DFT results

| Formula | Case | Method | Remark | Rising-edge energy at 0.25 Mb in the O K-edge absorption spectrum [eV] | E_centroid (O K-edge XAS, 528–548 eV) [eV] | Energy position of peak 1 of 4 in the O K-edge X-ray absorption near-edge structure [eV] | Energy of the 2nd of 4 maxima in the oxygen K-edge X-ray absorption spectrum [eV] | Energy of the 3rd of 4 peaks in the O K-edge XAS spectrum [eV] | Photon energy of the 4th of 4 absorption maxima at the oxygen K edge [eV] |
|---|---|---|---|---|---|---|---|---|---|
| amorphous InGaZnO4 | O atom (neighbours Zn at 1.97 Å (which has 4 O), Ga at 1.99 Å (5 O), In at 2.13 Å (5 O), Zn at 2.16 Å (5 O)), defect-free, quenched sample 2, 1 eV broadening, energy scale calibrated to ZnO's measured peak | r2SCAN with a full core hole | such values missed their lab check; a learned potential made the glass | 531.78 | 538.48 | 533.3 | 535.7 | 537.7 | 540.4 |